Calculated properties

Task: estimate the HSE06 result for a Ga dangling bond with two As and one O back-bond near the Al2O3/cation-terminated In0.5Ga0.5As(001) interface (0.5 Å into the In0.5Ga0.5As from interface 1, the upper cation-terminated (001) face of In0.5Ga0.5As against Al2O3, total charge +1, reaction: Ga-H → bare Ga + H in a nearby bond) (remark: one path at one site in one model; the bonds that change differ from those named; a higher saddle may be missing; not checked against measurements).
Answer: energy of the transition state relative to the neutral passivated site alone and a hole at the valence edge of In0.5Ga0.5As 1.52 eV